Simulation summary

Within r²SCAN, K on Ta's site in Ta4N3 (space group I4/mmm) (vacancy-ordered rock-salt structure, the lowest of the inequivalent sites) (remark: not checked against measurements; the ideal crystal is unstable in this method) is found to have a K impurity formation energy, referenced to bulk K and bulk Ta of 3.44 eV.
Ru on Al's site in ScAl (space group Pm-3m) was studied in PBEsol on r²SCAN geometries (remark: not checked against measurements), where its Ru impurity formation energy, referenced to bulk Ru and bulk Al equals -0.54 eV.
Within RPBE on rescaled r²SCAN geometries, the V_O–P complex in RuO$_{2}$ (ruthenium(IV) oxide) (space group P4$_{2}$/mnm, no. 136) (P coordinated to 3 O, host Ru in off-lattice positions, vacancy formation energy included, P referenced to P2 gas and removed O to elemental O) (remark: not checked against measurements; run without spin, though r2SCAN would give the crystal moments) is found to have a dissolution energy neglecting zero-point vibrations of 1.06 eV and a zero-point-corrected dissolution energy (zero-point term from r²SCAN) of 1.14 eV.
Within r²SCAN on r²SCAN+rVV10 geometries, one H2 molecule in amorphous Sc2O3 (at one cell's lowest site, centred 2.01 Å from the nearest atom of the undisturbed glass, closest contact H to O 1.98 Å) (remark: not checked against measurements; a learned potential made the glass; for the intact gas, which may also react with the glass) is found to have an E$_{sol}$ (vs. free gas, < 0 if bound) of 0.53 eV.
The V_Ti–O complex in AlTi$_{2}$N (space group P6$_{3}$/mmc, no. 194) (O coordinated by 3 Al and 1 Ti, vacancy formation energy included, O from H$_{2}$O releasing H$_{2}$, removed Ti referenced to elemental Ti) was studied in RPBE on rescaled r²SCAN geometries (remark: not checked against measurements), where its dissolution energy neglecting zero-point vibrations equals 2.34 eV and its zero-point-corrected dissolution energy (zero-point term from r²SCAN) equals 2.13 eV.
One triplet O2 molecule in BSG oxide with a 4:15 B-to-Si atomic ratio (simulation cell Si$_{30}$B$_{8}$O$_{72}$) (site of lowest insertion energy in one supercell, nearest atom of the unperturbed glass 3.15 Å from its center, tightest contact O–O 3.18 Å) was studied in r²SCAN on r²SCAN+rVV10 geometries (remark: not checked against measurements; the glass is a bond-switching model; the search can miss sites where the gas takes an electron or reacts), where its E$_{sol}$ (vs. free gas, < 0 if bound) equals -0.11 eV.
Within optB86b-vdW on r²SCAN geometries, a Ca$_\text{Ta}$ center in TaN (tantalum nitride) (space group P$\bar{6}$m2, no. 187) (remark: not checked against measurements; a structure wasn't relaxed in its final electronic state) is found to have a Ca impurity formation energy, referenced to bulk Ca and bulk Ta of 2.60 eV.
A W$_\text{Nb}$ center in NbAl$_{3}$ (niobium trialuminide) (space group I4/mmm, no. 139) was studied in RPBE on r²SCAN geometries (remark: not checked against measurements), where its W impurity formation energy, referenced to bulk W and bulk Nb equals 1.08 eV.
One triplet O2 molecule in ZrO$_{2}$ in non-crystalline form (site of lowest insertion energy in one supercell, nearest atom of the unperturbed glass 2.09 Å from its center, tightest contact O–O 2.39 Å) was studied in r²SCAN+rVV10 (remark: not checked against measurements; a learned potential made the glass; bonds of the glass change; the search can miss sites where the gas takes an electron or reacts), where its E$_{sol}$ (vs. free gas, < 0 if bound) equals 0.77 eV and its zero-point energy (ZPE) contribution to the energy of solution equals 0.05 eV.
A Fe$_\text{N}$ center in Ti$_{2}$N (dititanium nitride) (space group P4$_{2}$/mnm, no. 136) was studied in r²SCAN (remark: not checked against measurements), where its solution energy of Fe relative to bulk Fe and N$_{2}$ equals 6.78 eV.
A Ge$_\text{N}$ center in ZrN (zirconium nitride) (space group Fm$\bar{3}$m, no. 225) was studied in r²SCAN (remark: not checked against measurements), where its solution energy of Ge relative to bulk Ge and N$_{2}$ equals 6.03 eV.
La interstitial in a-CaMgSi$_{2}$O$_{6}$ (q = +2, E$_{F}$ = E$_{g}$/2 above the VBM, average of the lowest-energy sites of all cells) was studied in r²SCAN (remark: not checked against measurements; a learned potential made the glass; charge or spin leaves the guest in some cells), where its formation energy in the La-rich limit (bulk La reference) equals -2.84 eV and its solution energy relative to a free lanthanum atom equals -6.77 eV.
Within r²SCAN+rVV10, one CO molecule in As$_{2}$Se$_{3}$ in non-crystalline form (energetically preferred site in one glass model, centered 3.26 Å from the nearest atom of the unperturbed network, closest approach O–Se at 3.35 Å) (remark: not checked against measurements; a learned potential made the glass) is found to have an E$_{sol}$ (vs. free gas, < 0 if bound) of -0.22 eV and a zero-point energy (ZPE) contribution to the energy of solution of 0.02 eV.
Within PBEsol on r²SCAN geometries, a Ca$_\text{Ti}$ center in TiRu (space group Pm$\bar{3}$m, no. 221) (remark: not checked against measurements; may not be converged with the cell's size) is found to have a Ca impurity formation energy, referenced to bulk Ca and bulk Ti of 2.81 eV.
Within r²SCAN, a Li$_\text{V}$ center in VN (vanadium nitride) (space group P$\bar{6}$m2, no. 187) (chemical potentials bounded by the elemental phases or spontaneous vacancy formation, competing compounds not considered) (remark: not checked against measurements) is found to have a Li impurity formation energy in the V-rich limit, referenced to bulk Li of 2.94 eV and a Li impurity formation energy in the N-rich limit, referenced to bulk Li of 0.23 eV.
an interstitial Ge in porous organosilicate glass (SiCOH) (methyl:Si ratio 2:3) (charge state 0, averaged over the lowest-energy site in each cell) was studied in r²SCAN (remark: not checked against measurements; the glass is a bond-switching model), where its formation energy in the Ge-rich limit (bulk Ge reference) equals 1.78 eV and its solution energy relative to a free germanium atom equals -2.10 eV.
Within HSE06 on r²SCAN geometries, Rh interstitial in a-La$_{2}$O$_{3}$ (q = +3, E$_{F}$ = E$_{g}$/2 above the VBM, average of the lowest-energy sites of all cells) (remark: not checked against measurements; a learned potential made the glass; the glass settled further in some cells) is found to have a solution energy relative to a free rhodium atom of -2.33 eV.
Ga on Ta's site in Ta4N5 (space group I4/m) (rich limits set by the pure elements or spontaneous vacancies, ignoring other compounds) was studied in RPBE on r²SCAN geometries (remark: not checked against measurements), where its Ga impurity formation energy in the Ta-rich limit, referenced to bulk Ga equals 3.07 eV and its Ga impurity formation energy in the N-rich limit, referenced to bulk Ga equals 1.30 eV.
Within PBEsol on rescaled r²SCAN geometries, C trapped at a vacancy of Si in Ti5Si3 (space group P63/mcm) (C next to 6 Ti, including the vacancy's formation, C taken from diamond, removed Si referred to the pure element) (remark: not checked against measurements) is found to have a dissolution energy neglecting zero-point vibrations of 1.94 eV.
A P$_\text{i}$ center in TiSi$_{2}$ (titanium disilicide) (space group Cmcm, no. 63) (ground-state configuration, P kicks out Si and occupies its site, 2 Si + 6 Ti neighbours, host Si off lattice sites, P supplied by PH$_{3}$ with H$_{2}$ evolved) was studied in r²SCAN (remark: not checked against measurements; the lowest interstitial has a host atom off its site, which may take a high barrier to reach; in the undisturbed crystal it would dissolve less, bind to vacancies more strongly and perhaps move faster), where its dissolution energy neglecting zero-point vibrations equals 4.46 eV and its dissolution energy including zero-point vibrational energy equals 4.28 eV.
A K$_\text{Au}$ center in AuAl$_{2}$ (purple plague) (space group Fm$\bar{3}$m, no. 225) (chemical potentials bounded by the elemental phases or spontaneous vacancy formation, competing compounds not considered) was studied in optB86b-vdW on r²SCAN geometries (remark: not checked against measurements), where its K impurity formation energy in the Au-rich limit, referenced to bulk K equals 5.17 eV and its K impurity formation energy in the Al-rich limit, referenced to bulk K equals 3.84 eV.
Within r²SCAN, a Pd$_\text{Si}$ center in Mo$_{3}$Si (trimolybdenum silicide) (space group Pm$\bar{3}$n, no. 223) (chemical potentials bounded by the elemental phases or spontaneous vacancy formation, competing compounds not considered) (remark: not checked against measurements) is found to have a Pd impurity formation energy in the Mo-rich limit, referenced to bulk Pd of 0.22 eV and a Pd impurity formation energy in the Si-rich limit, referenced to bulk Pd of 1.54 eV.
Within r²SCAN+rVV10 on r²SCAN geometries, one extra W atom in amorphous SiC:H containing 42% H (q = +2, E$_{F}$ = E$_{g}$/2 above the VBM, average of the lowest-energy sites of all cells) (remark: not checked against measurements; the glass is a bond-switching model) is found to have a formation energy in the W-rich limit (bulk W reference) of 5.74 eV and a solution energy relative to a free tungsten atom of -2.61 eV.
Within r²SCAN, K interstitial in a-Sc$_{2}$O$_{3}$ (q = +1, E$_{F}$ = E$_{g}$/2 above the VBM, average of the lowest-energy sites of all cells) (remark: not checked against measurements; a learned potential made the glass) is found to have a formation energy in the K-rich limit (bulk K reference) of -0.72 eV and a solution energy relative to a free potassium atom of -1.57 eV.